PbLi2GeS4 in I-42m, geometry: r2SCAN; evGW0; calculated bandgap 3.64 eV [observed: band gap 2.41 eV (tetragonal)]